Calculations on AuNaSe (P6$_{3}$/mmc) with r²SCAN yield a lowest zone-center optical phonon frequency (negative if imaginary) of 27.94 cm-1. With PBEsol, we obtain for CrO$_{6}$W (P4/mmm) a lowest zone-center optical phonon frequency (negative if imaginary) of -528.3 cm-1. Calculations on CoCuAl (P3m1) with EAM (force field) (remark: doubtful: it relaxed to a cell whose proportions differ from the given one's by over 8%) yield a lowest zone-center optical phonon frequency (negative if imaginary) of 88.88 cm-1. Calculations on Ti5Nb2N7 (C2/m) with PET-OMat-S (machine-learned potential) yield a lowest zone-center optical phonon frequency (negative if imaginary) of 121.6 cm-1.